amorphous SiO2 with 4.1×10¹⁴ OH/cm², reaction butanal → C4H8O* (in which the surface's O-Si bond parts), 10 Pa gas pressure, 1.45 nm² cell / transition-state theory on optB88-vdW//r²SCAN+rVV10 (remark: r2SCAN+rVV10 missed its lab check on sticking probabilities; one patch of a glass that a learned potential made; the slab has a lower form; with estimated vibrations) / log10 of net reaction events per site per second at 150 °C, disregarding competing reactions: -11.7 / log10 of net reaction events per site per second at 250 °C, disregarding competing reactions: -8.6 / log10 of net reaction events per site per second at 350 °C, disregarding competing reactions: -7.5 / log10 of net reaction events per site per second at 450 °C, disregarding competing reactions: -6.7
amorphous Al2O3 with 7.2 OH per nm², reaction O-[C3H9Si]* + GaCl3 → O-GaCl2* + [C3H9Si]Cl at a full inhibitor layer of (dimethylamino)trimethylsilane (bound by SiMe3(NMe2) + H* → SiC3H9* + C2H7N; 2.7 per nm²), 1.11 nm² cell, gas at 10 Pa / transition-state theory on HSE06-D3(BJ)//r²SCAN+rVV10 (remark: not checked against measurements; one patch of a glass that a learned potential made; the slab has a lower form; with estimated vibrations) / log10 of net reaction events per site per second at 150 °C, disregarding competing reactions: -6.5 / log10 of net reaction events per site per second at 250 °C, disregarding competing reactions: -3.3 / log10 of net reaction events per site per second at 350 °C, disregarding competing reactions: -2.8
bare (100) face of TiN, reaction Mo(PhEt)2 → C16H19Mo* + H* (by C-H scission, on the surface's metal atoms; Mo(PhEt)2 = bis(ethylbenzene)molybdenum) at a full inhibitor layer of trimethoxy(propyl)silane (bound by Si(nPr)(OMe)3 → SiC5H13O2* + CH3O*; 1.7 per nm²), 10 Pa gas pressure, 1.78 nm² cell / transition-state theory on r²SCAN+rVV10 (remark: not checked against measurements; an unconfirmed saddle; assumes that the H is carried off; with estimated vibrations) / log10 of net reaction events per site per second at 150 °C, disregarding competing reactions: -19.4 / log10 of net reaction events per site per second at 250 °C, disregarding competing reactions: -16.0 / log10 of net reaction events per site per second at 350 °C, disregarding competing reactions: -13.7
pristine W(110), reaction WCl5 → WCl4* + Cl* at a full inhibitor layer of bis(dimethylamino)dimethylsilane (bound by SiMe2(NMe2)2 → SiC4H12N* + C2H6N*; 1.3 per nm²), 10 Pa gas pressure, 1.48 nm² cell / transition-state theory on r²SCAN+rVV10 (remark: not checked against measurements; from a constrained structure, not a true saddle; the adsorbed precursor is ionized, so this holds only at about one per cell; the rate leaves out the wait in a deeper state, so may be far too fast; the top may be a constrained point on the way into the layer; with estimated vibrations) / log10 of net reaction events per site per second at 250 °C, disregarding competing reactions: 4.1 / log10 of net reaction events per site per second at 400 °C, disregarding competing reactions: 4.0 / log10 of net reaction events per site per second at 550 °C, disregarding competing reactions: 4.0
amorphous Ta2O5 with 4.7×10¹⁴ OH/cm², reaction O-H* + HfI4 → O-HfI3* + HI, 10 Pa gas pressure, 1.27 nm² cell / transition-state theory on r²SCAN+rVV10 (remark: this method missed its lab check on sticking probabilities; includes a surface proton's move; one patch of a glass that a learned potential made; the slab has a lower form) / log10 of net reaction events per site per second at 150 °C, disregarding competing reactions: 2.8 / log10 of net reaction events per site per second at 250 °C, disregarding competing reactions: 3.8 / log10 of net reaction events per site per second at 350 °C, disregarding competing reactions: 3.9 / log10 of net reaction events per site per second at 450 °C, disregarding competing reactions: 3.9
native copper oxide modeled as Cu2O(100) with 5.6 bridging OH nm⁻², reaction Mo(NtBu)2(NMe2)2 → Mo(NtBu)2(NMe2)* + NMe2* (with further changes of bonds; Mo(NtBu)2(NMe2)2 = bis(tert-butylimido)bis(dimethylamido)molybdenum), 10 Pa gas pressure, 1.43 nm² cell / transition-state theory on r²SCAN+rVV10 (remark: this method missed its lab check on sticking probabilities; a lower path may exist; other bonds change too; the product can fall back, so it assumes a further step that takes 1 s; with estimated vibrations) / log10 of net reaction events per site per second at 150 °C, disregarding competing reactions: -2.4 / log10 of net reaction events per site per second at 250 °C, disregarding competing reactions: -3.1 / log10 of net reaction events per site per second at 350 °C, disregarding competing reactions: -4.4 / log10 of net reaction events per site per second at 450 °C, disregarding competing reactions: -6.4
pristine Cu(111), reaction AlMe2(OiPr) → AlMe(OiPr)* + Me* (AlMe2(OiPr) = isopropoxodimethylaluminium) at a full inhibitor layer of acetic acid (bound by AcOH → C2H3O2* + ½ H2; 6.7 per nm²), less one molecule per cell,, 10 Pa gas pressure, 1.48 nm² cell / transition-state theory on optB88-vdW//r²SCAN+rVV10 (remark: not checked against measurements; an unconfirmed saddle; the inhibitors move aside, over an unknown barrier; with estimated vibrations) / log10 of net reaction events per site per second at 150 °C, disregarding competing reactions: -0.9 / log10 of net reaction events per site per second at 250 °C, disregarding competing reactions: -0.8 / log10 of net reaction events per site per second at 350 °C, disregarding competing reactions: -0.9
pristine Ru(0001), reaction [C2H5S]* + HfCp(NMe2)3 → NMe2* + [C2H5S]Hf(C5H5)(NMe2)2 (HfCp(NMe2)3 = (cyclopentadienyl)tris(dimethylamido)hafnium) at a full inhibitor layer of diethyl sulfide (bound by Et2S → C2H5S* + C2H5*; 2.5 per nm²), 10 Pa gas pressure, 1.57 nm² cell / transition-state theory on rev-vdW-DF2//r²SCAN+rVV10 (remark: not checked against measurements; with estimated vibrations) / log10 of net reaction events per site per second at 150 °C, disregarding competing reactions: -33.7 / log10 of net reaction events per site per second at 250 °C, disregarding competing reactions: -28.6 / log10 of net reaction events per site per second at 350 °C, disregarding competing reactions: -25.1
bare Mo(110), reaction Mo(MeCp)(CO)2(NO) → O* + C8H7MoNO2* (Mo(MeCp)(CO)2(NO) = dicarbonyl(methylcyclopentadienyl)(nitrosyl)molybdenum) at a full inhibitor layer of butanethiol (bound by BuSH → C4H9S* + ½ H2; 5.9 per nm²), less one molecule per cell,, 1.54 nm² cell, gas at 10 Pa / transition-state theory on r²SCAN+rVV10 (remark: not checked against measurements; from a constrained structure, not a true saddle; the inhibitors move aside, over an unknown barrier; the rate leaves out the wait in a deeper state, so may be far too fast; the top may be a constrained point on the way into the layer; with estimated vibrations) / log10 of net reaction events per site per second at 150 °C, disregarding competing reactions: -8.4 / log10 of net reaction events per site per second at 250 °C, disregarding competing reactions: -7.2 / log10 of net reaction events per site per second at 350 °C, disregarding competing reactions: -6.3
amorphous HfO2 with 6.7×10¹⁴ OH/cm², reaction [C2H5O]* + HfCp(NMe2)3 → NMe2* + [C2H5O]Hf(C5H5)(NMe2)2 (HfCp(NMe2)3 = (cyclopentadienyl)tris(dimethylamido)hafnium) at a full inhibitor layer of ethanol (bound by EtOH + OH* → C2H5O* + H2O; 5.9 per nm²), 10 Pa gas pressure, 1.19 nm² cell / transition-state theory on r²SCAN+rVV10 (remark: not checked against measurements; a higher saddle may lie on the way; from a constrained structure, not a true saddle; in the adsorbed product the ligand only bridges to the surface; one patch of a glass that a learned potential made; the constraint may raise the top; with estimated vibrations) / log10 of net reaction events per site per second at 150 °C, disregarding competing reactions: -36.8 / log10 of net reaction events per site per second at 250 °C, disregarding competing reactions: -31.2 / log10 of net reaction events per site per second at 350 °C, disregarding competing reactions: -27.3
hydroxylated monoclinic ZrO2(-111), with 4.5 bridging OH per nm², reaction O-[C3H9Si]* + MoO2Cl2 → O-MoO2Cl* + [C3H9Si]Cl at a full inhibitor layer of (dimethylamino)trimethylsilane (bound by SiMe3(NMe2) + H* → SiC3H9* + C2H7N; 3.0 per nm²), 1.33 nm² cell, gas at 10 Pa / transition-state theory on rev-vdW-DF2//r²SCAN+rVV10 (remark: not checked against measurements; from a constrained structure, not a true saddle; the top may be a constrained point on the way into the layer; with estimated vibrations) / log10 of net reaction events per site per second at 250 °C, disregarding competing reactions: -10.7 / log10 of net reaction events per site per second at 400 °C, disregarding competing reactions: -8.7 / log10 of net reaction events per site per second at 550 °C, disregarding competing reactions: -7.3
amorphous MoO3 with 4.1 OH/nm² (model of the native oxide on Mo), reaction Ru(dmpd)2 → Ru(dmpd)* + dmpd* (Ru(dmpd)2 = bis(2,4-dimethylpentadienyl)ruthenium), 10 Pa gas pressure, 1.46 nm² cell / transition-state theory on r²SCAN+rVV10 (remark: this method missed its lab check on sticking probabilities; a structure isn't fully relaxed; from a constrained structure, not a true saddle; includes a surface proton's move; its electronic state is in doubt; one patch of a glass that a learned potential made; the product can fall back, so it assumes a further step that takes 1 s; with estimated vibrations) / log10 of net reaction events per site per second at 150 °C, disregarding competing reactions: -19.8 / log10 of net reaction events per site per second at 250 °C, disregarding competing reactions: -18.8 / log10 of net reaction events per site per second at 350 °C, disregarding competing reactions: -18.7 / log10 of net reaction events per site per second at 450 °C, disregarding competing reactions: -18.6